Computed values

- an isolated pair of neutral Ne and Ir atoms, lowest electronic state found, head-on collision, by centre-of-mass energy: scalar-relativistic CCSD(T) (remark: not checked against measurements) r_min(E = 300 eV) 0.731 Å, r_min(E = 1000 eV) 0.520 Å, r_min(E = 3000 eV) 0.3562 Å
- isolated Sn⁰–Ba⁰ atom pair, lowest electronic state found, head-on collision, by centre-of-mass energy: scalar-relativistic r2SCAN (remark: not checked against measurements) r_min(E = 1000 eV) 0.742 Å, r_min(E = 3000 eV) 0.534 Å
- isolated Be⁰–Se⁰ atom pair, lowest electronic state found, head-on collision, by centre-of-mass energy: scalar-relativistic r2SCAN (remark: not checked against measurements) r_min(E = 1000 eV) 0.3188 Å, r_min(E = 3000 eV) 0.1903 Å
- an isolated pair of neutral Ca and Kr atoms, lowest electronic state found, head-on collision, by centre-of-mass energy: scalar-relativistic LDA (remark: not checked against measurements) r_min(E = 1000 eV) 0.544 Å, r_min(E = 3000 eV) 0.3749 Å
- isolated B⁰–Si⁰ atom pair, lowest electronic state found, head-on collision, by centre-of-mass energy: scalar-relativistic r2SCAN (remark: not checked against measurements) r_min(E = 1 eV) 1.400 Å, r_min(E = 3 eV) 1.330 Å, r_min(E = 10 eV) 1.174 Å, r_min(E = 30 eV) 0.933 Å, r_min(E = 100 eV) 0.647 Å, r_min(E = 300 eV) 0.4467 Å
- isolated Se⁰–Sn⁰ atom pair, lowest electronic state found, head-on collision, by centre-of-mass energy: scalar-relativistic LDA (remark: not checked against measurements) r_min(E = 1000 eV) 0.662 Å, r_min(E = 3000 eV) 0.4694 Å
- an isolated pair of neutral Si and La atoms, lowest electronic state found, head-on collision, by centre-of-mass energy: scalar-relativistic ωB97M-V (remark: not checked against measurements) r_min(E = 1 eV) 1.885 Å, r_min(E = 3 eV) 1.801 Å, r_min(E = 10 eV) 1.626 Å, r_min(E = 30 eV) 1.402 Å, r_min(E = 100 eV) 1.106 Å, r_min(E = 300 eV) 0.810 Å
- isolated C⁰–N⁰ atom pair, lowest electronic state found, head-on collision, by centre-of-mass energy: scalar-relativistic r2SCAN (remark: not checked against measurements) r_min(E = 1000 eV) 0.2044 Å, r_min(E = 3000 eV) 0.1087 Å